{"compound": "gas-phase reaction Ti(SiMe3)Cl3 → TiCl3 + SiMe3", "method": "PBE0-D3(BJ)", "Ti-Si distance to the leaving ligand in the reactant [Å]": 2.562, "total Wiberg-Mayer bond order to the leaving ligand": 0.83, "relaxed force constant of the bond that breaks [N/m]": 115, "Bader charge on the leaving ligand in the reactant [e]": 0.09, "electronic dissociation energy to unrelaxed fragments [kJ/mol]": 186}
{"compound": "the gas-phase reaction Ti(SiCl3)(NMe2)3 → Ti(NMe2)3 + SiCl3", "method": "PBE0-D3(BJ)", "Ti-Si distance to the leaving ligand in the reactant [Å]": 2.587, "total Wiberg-Mayer bond order to the leaving ligand": 0.65, "relaxed force constant of the bond that breaks [N/m]": 102, "Bader charge on the leaving ligand in the reactant [e]": -0.59, "electronic dissociation energy to unrelaxed fragments [kJ/mol]": 317}